First-principles data

Cl4 S1 Sm2 (space group C2/c, monoclinic), (100)-oriented surface, terminated by Cl over Sm, from the bulk band edges; HSE06 (remark: 4f levels left out); electron affinity χ 3.71 eV